KCd2InSe4 (I-42m) / evGW0@r²SCAN / calculated bandgap 1.7 eV
Y2CoAl3 (Cm) / GGA-PBEsol / longitudinal acoustic velocity (polycrystalline average) 5.423 km s⁻¹ / isotropic aggregate V_S 2.812 km s⁻¹ / elastic Debye temperature θ_D 349.5 K